According to rev-vdW-DF2, the elementary step Rh(cyclo[CCHCHCHCH])(CO)2(ads) → Rh(CO)2(ads) + cyclo[CCHCHCHCH](ads) on the Rh(111) surface (remark: the saddle has no imaginary mode on a rigid slab) has a length of the breaking Rh-C bond in the transition state of 2.94 Å, a net Bader charge of the adsorbate at the transition state of -0.69 e and a ΔE_ZPE‡ for the forward reaction of -0.03 eV.